Simulation summary

Crystal	Space group	Theory	Formation enthalpy [eV atom⁻¹]
Zr-Ag compound ZrAg4	I4/m, tetragonal	r²SCAN	0.0
strontium cobalt boride (SrCoB)	P4/nmm, tetragonal	r2SCAN+rVV10	-0.2
Dy4Ni10Ga21	C2/m	r²SCAN	-0.5
Pu3B2N4	Immm, orthorhombic	r²SCAN	-1.4
lithium bismuth iodide (Li3BiI6)	C2, monoclinic	r2SCAN+rVV10	-1.0
Tl3CeSc2S6	C2/m	r2SCAN+rVV10	-1.6
V3BO6	Pnma, orthorhombic	r2SCAN+U	-2.6
Ti-Pd-Cu compound Ti3Pd2Cu	Cmmm, orthorhombic	r²SCAN	-0.4
strontium platinum rhodium nitride (Sr2PtRhN2)	Pmmm, orthorhombic	r²SCAN	-0.7
C10H14N2O4Se	P21, monoclinic	r2SCAN+rVV10	-0.3
zirconium selenide (Zr3Se)	I-4, tetragonal	r²SCAN	-0.8
Co2Ni9Ir	P4/mmm	r²SCAN	0.0